According to DFT (r2SCAN), an O vacancy near the interface of SiO2-on-Si(001) (structure model 3) (distance from interface 1 into the amorphous SiO2: 1.8 Å) (remark: one site in one model; shallow levels aren't counted) has a stable charge across the gap of Si of 0.00 e.

At the DFT (r2SCAN) level, a Si dangling bond (backed by two Si and one O) with Sb in place of the Si near the interface of La-doped HfO2/SiO2 on Si(001) (bottom interface Si(001)/SiO2, no. 4, 0.4 Å on the Si side) (remark: one site in one model; shallow levels aren't counted) shows a stable charge across the gap of Si of 0.00 e.

At the TASK level, Zr on Si's site near the interface of Hf0.5Zr0.5O2/SiO2 on Si(001) (0.4 Å deep in a-SiO2 beyond interface no. 3 (second interface of SiO2 with Hf0.5Zr0.5O2), site bound to 4 O) (remark: one site in one model; shallow levels aren't counted) shows a stable charge across the gap of Si of 0.00 e.

At the TASK level, interstitial H near the interface of Si3N4 on Si(111) (2.4 Å into the Si from interface 1, bonded to 1 Si at charge +1, bonded to 1 Si at charge -1) (remark: one site in one model; shallow levels aren't counted) shows a stable charge across the gap of Si of 1 e.

At the DFT (r2SCAN) level, a Si dangling bond (backed by two N and one O) with an added CH3 near the Si4O5N2/Si(001) interface (distance from interface 1 into the amorphous Si4O5N2: 1.9 Å) (remark: one site in one model; shallow levels aren't counted; a lower structure may be missing) shows a stable charge across the gap of Si of 0.00 e.